At the PBEsol ΔSCF on r2SCAN+rVV10 geometries level, a C atom (bonded to 3 H and C; one of 2 alike) of intact adsorbed Ru(EtCp)2 on bare Mo(110) (coverage 0.89 per nm²) (remark: its lab check passed, but had no case like this; partly dissociated, with a bond stretched by over 18%) shows a C 1s binding energy (referenced to the Fermi level, calibrated to one measured line) of 284.60 eV.

At the HSE06 ΔSCF on r2SCAN+rVV10 geometries level, a C atom (in C2HF3O2; bonded to 2 O and C, and to Si of the surface) of reacted CF3COOH (inserted into a surface Si-Si bond) on Si(100)-(2×1), with one OH and one H on each dimer, and every OH on the same side of the row (coverage 0.85 per nm²) (remark: other products may be lower) shows a C 1s binding energy (referenced to the vacuum level of the adsorbate-free surface, calibrated to one measured line) of 292.44 eV.

At the PBEsol ΔSCF on r2SCAN+rVV10 geometries level, a C atom (in C12H14Hf; bonded to 3 C and Hf; one of 2 alike) of the adsorbed product of the step O-H* + O-Hf(MeCp)2(OMe)* → (O)2Hf(MeCp)2* + MeOH (earlier: Hf(MeCp)2Me(OMe) binds at O-H and loses Me as CH4) on amorphous SiO2 with 4.1 OH per nm² (coverage 0.69 per nm²) (remark: its lab check passed, but had no case like this; one small patch, and a learned potential made the glass; the surface is metastable, as it has a lower form; the product may have lower forms) shows a C 1s binding energy (referenced to the vacuum level of the adsorbate-free surface, calibrated to one measured line) of 290.40 eV.

According to HSE06 ΔSCF on r2SCAN+rVV10 geometries, a C atom (in C6H18HfN3; bonded to 3 H and N; one of 6 alike) of the adsorbed product of the step Hf(NMe2)4 → Hf(NMe2)3* + NMe2* on bare monoclinic ZrO2(-111) (coverage 0.75 per nm²) (remark: its lab check passed, but had no case like this; the product may have lower forms) has a C 1s binding energy (referenced to the vacuum level of the adsorbate-free surface, calibrated to one measured line) of 290.80 eV.

According to HSE06 ΔSCF on r2SCAN+rVV10 geometries, a C atom (bonded to O and Fe; the lower in binding energy of 2 such; one of 3 alike) of gaseous pentacarbonyliron (Fe(CO)5) (one molecule in free space) has a C 1s binding energy (referenced to the vacuum level, calibrated to one measured line) of 294.06 eV and a C 1s binding energy shift relative to C bonded to 4 H in gas-phase CH4 of 3.22 eV.

At the r2SCAN ΔSCF on r2SCAN+rVV10 geometries level, a C atom (bonded to 3 H and Si; C-Si 1.86 Å; one of 5 alike) of intact adsorbed SiMe3(NHSiMe3) on bare amorphous InGaZnO4 (coverage 0.86 per nm²) (remark: its lab check passed, but had no case like this; one small patch, and a learned potential made the glass; a bond of the surface opens) shows a C 1s binding energy (referenced to the vacuum level of the adsorbate-free surface, calibrated to one measured line) of 289.95 eV.

According to HSE06 ΔSCF on r2SCAN+rVV10 geometries, a C atom (bonded to 3 H and C; one of 3 alike) of intact adsorbed tBuOH on a-Al2O3 (7.2 OH/nm²) (adsorbate coverage of 0.90 per nm²) (remark: one small patch, and a learned potential made the glass; the surface is metastable, as it has a lower form) has a C 1s binding energy (referenced to the vacuum level of the adsorbate-free surface, calibrated to one measured line) of 290.78 eV.

According to PBEsol ΔSCF on r2SCAN+rVV10 geometries, a C atom (in C2H5; bonded to 3 H and C) of reacted ZnEt2 (split into C2H5Zn (on N and Si) and C2H5 (on Si)) on clean β-Si3N4(0001) surface (adsorbate coverage of 0.67 per nm²) (remark: its lab check passed, but had no case like this; the surface is metastable, as it has a lower form; other products may be lower) has a C 1s binding energy (referenced to the vacuum level of the adsorbate-free surface, calibrated to one measured line) of 289.80 eV.

At the r2SCAN ΔSCF on r2SCAN+rVV10 geometries level, a C atom (bonded to 3 H and C; one of 3 alike) of gaseous triethylgallium (GaEt3) (one molecule in free space) (remark: its lab check passed, but lacked some of these elements) shows a C 1s binding energy (referenced to the vacuum level, calibrated to one measured line) of 290.32 eV, a C 1s binding energy shift relative to C bonded to 4 H in gas-phase CH4 of -0.52 eV, a C 1s BE shift, initial-state part (reference: C bonded to 4 H in gas-phase CH4) of 0.18 eV and a final-state contribution to the C 1s core-level shift relative to C bonded to 4 H in gas-phase CH4 of -0.70 eV.

According to PBEsol ΔSCF on r2SCAN+rVV10 geometries, a C atom (in C2H5; bonded to 3 H and C; one of 2 alike) of the adsorbed product of the step ZnEt* → Zn* + Et* (earlier: ZnEt2 dissociates at its bond to Et) on bare Ru(0001) slab (adsorbate coverage of 0.99 per nm²) (remark: its lab check passed, but had no case like this; the product may have lower forms) has a C 1s binding energy (referenced to the Fermi level, calibrated to one measured line) of 284.61 eV.

According to HSE06 ΔSCF on r2SCAN+rVV10 geometries, a C atom (in C10H24MoN3; bonded to 3 H and C; 2.3 Å above the adsorbate-free surface's top heavy atom; one of 3 alike) of the adsorbed product of the step O-H* + Mo(NtBu)2(NMe2)2 → O-Mo(NtBu)2(NMe2)* + HNMe2 on hydroxylated monoclinic HfO2 (-111) facet with 2.3 terminal OH and 2.3 μ-OH groups per nm² (adsorbate coverage of 0.76 per nm²) (remark: its lab check passed, but had no case like this; the product may have lower forms) has a C 1s binding energy (referenced to the vacuum level of the adsorbate-free surface, calibrated to one measured line) of 289.47 eV.

At the PBEsol ΔSCF on r2SCAN+rVV10 geometries level, a C atom (in C2H5S; bonded to 3 H and C) of the adsorbed product of the step OH* + EtSH → SEt* + H2O on hydroxylated β-Ga2O3(010) at a terminal OH coverage of 5.8 nm⁻² and a bridging OH coverage of 5.8 nm⁻² (adsorbate coverage of 0.73 per nm²) (remark: its lab check passed, but had no case like this; the product may have lower forms) shows a C 1s binding energy (referenced to the vacuum level of the adsorbate-free surface, calibrated to one measured line) of 289.76 eV.

At the r2SCAN ΔSCF on r2SCAN+rVV10 geometries level, a C atom (bonded to H and 2 C, and to Ti of the surface; C-C 1.36 to 1.48 Å, C-surface Ti 2.74 Å; one of 2 alike) of intact adsorbed pyridine on bare TiN(100) surface (adsorbate coverage of 0.86 per nm²) (remark: its lab check passed, but had no case like this) shows a C 1s binding energy (referenced to the Fermi level, calibrated to one measured line) of 284.47 eV.

According to r2SCAN ΔSCF on r2SCAN+rVV10 geometries, a C atom (bonded to H and 2 C, and to Ru of the surface; one of 2 alike) of intact adsorbed pyrrole on bare RuAl(110) surface (adsorbate coverage of 1.00 per nm²) (remark: its lab check passed, but had no case like this) has a C 1s binding energy (referenced to the Fermi level, calibrated to one measured line) of 284.10 eV.

At the PBEsol ΔSCF on r2SCAN+rVV10 geometries level, a C atom (bonded to H and 2 C, and to Ir of the surface; C-C 1.44 to 1.45 Å, C-surface Ir 2.34 Å) of intact adsorbed CoCp2 on bare Ir(111) slab (adsorbate coverage of 0.98 per nm²) (remark: its lab check passed, but had no case like this; partly dissociated, with a bond stretched by over 18%) shows a C 1s binding energy (referenced to the Fermi level, calibrated to one measured line) of 284.36 eV.

According to HSE06 ΔSCF on r2SCAN+rVV10 geometries, a C atom (in C2H6Ga; bonded to 3 H and Ga; one of 2 alike) of the adsorbed product of the step O-H* + GaMe3 → O-GaMe2* + CH4 on hydroxylated (0001) surface of wurtzite ZnO with 5.6 bridging OH groups per nm² (adsorbate coverage of 0.92 per nm²) (remark: its lab check passed, but had no case like this; the slab has an unscreened polarization field; the slab's own field lowers the top's lines by roughly 0.2 eV against the substrate's; the product may have lower forms) has a C 1s binding energy (referenced to the vacuum level of the adsorbate-free surface, calibrated to one measured line) of 287.03 eV.

According to RPBE ΔSCF on r2SCAN+rVV10 geometries, a C atom (in C5H16NSi2; bonded to 3 H and Si; one of 5 alike) of reacted SiMe3(NHSiMe3) (split into C5H16NSi2 (on W) and CH3 (on W)) on bare W(110) slab (adsorbate coverage of 0.88 per nm²) (remark: its lab check passed, but had no case like this; other products may be lower) has a C 1s binding energy (referenced to the Fermi level, calibrated to one measured line) of 283.91 eV.

At the HSE06 ΔSCF on r2SCAN+rVV10 geometries level, a C atom (bonded to 3 H and C; one of 3 alike) of gaseous (tert-butylimido)tris(dimethylamido)tantalum (Ta(NtBu)(NMe2)3) (one molecule in free space) (remark: its lab check passed, but lacked some of these elements) shows a C 1s binding energy (referenced to the vacuum level, calibrated to one measured line) of 289.79 eV and a C 1s binding energy shift relative to C bonded to 4 H in gas-phase CH4 of -1.05 eV.

At the PBEsol ΔSCF on r2SCAN+rVV10 geometries level, a C atom (bonded to 2 H, C and Pd; one of 2 alike) of gaseous (allyl)(cyclopentadienyl)palladium (PdCp(allyl)) (isolated molecule) (remark: its lab check passed, but lacked some of these elements) shows a C 1s binding energy (referenced to the vacuum level, calibrated to one measured line) of 290.06 eV and a C 1s binding energy shift relative to C bonded to 4 H in gas-phase CH4 of -0.78 eV.

According to RPBE ΔSCF on r2SCAN+rVV10 geometries, a C atom (bonded to H, O and 2 C; one of 3 alike) of gaseous triisopropoxoaluminium (Al(OiPr)3) (one molecule in free space) (remark: its lab check passed, but lacked some of these elements) has a C 1s binding energy (referenced to the vacuum level, calibrated to one measured line) of 291.81 eV and a C 1s binding energy shift relative to C bonded to 4 H in gas-phase CH4 of 0.97 eV.

According to r2SCAN ΔSCF on r2SCAN+rVV10 geometries, a C atom (bonded to 2 O and C) of intact adsorbed acetic acid on bare Cu(111) slab (adsorbate coverage of 1.14 per nm²) has a C 1s binding energy (referenced to the Fermi level, calibrated to one measured line) of 287.87 eV.

At the r2SCAN ΔSCF on r2SCAN+rVV10 geometries level, a C atom (in C4H10N; bonded to 2 H, N and C; one of 2 alike) of reacted Ta(NtBu)(NEt2)3 (split into C12H29N3Ta (on Si and Ti) and C4H10N (on Si and Ti)) on bare C54-TiSi2(001) (coverage 0.64 per nm²) (remark: its lab check passed, but had no case like this; the thin slab distorts; the surface is metastable, as it has a lower form; other products may be lower) shows a C 1s binding energy (referenced to the Fermi level, calibrated to one measured line) of 285.74 eV.